DFT results

compound, space group, theory, remark, result
Mg3HfTi2Ni6, Cmmm, HSE06 hybrid DFT, doubtful: it includes the strain energy of another functional's geometry, formation energy from the elements -0.3 eV atom⁻¹
HgSnSeTe, "P4/mmm, #123", RPA@r2SCAN, -, relative energy vs. the Amm2 polymorph -82.84 meV atom⁻¹
PtZn3, "I4/mmm, #139", HSE06 hybrid DFT, -, mean atomic volume 14 Å³/atom
lacunar spinel Nb4GaS8, -, PBEsol+DMFT, -, largest screened d-shell local moment in the paramagnetic phase 0.185 μ_B; largest unscreened (instantaneous) d-shell local moment 1.679 μ_B; quasiparticle mass enhancement factor m*/m_b 1.155